We ran r²SCAN on Lu2InGa3O9 in P63cm and found that its mean atomic volume is 11.7 Å³/atom.